DFT results

- La2LiAuIn4 (Amm2): r2SCAN+SOC D(E) averaged from about 0.2 eV below to about 0.2 eV above EF 0.487 states/eV per atom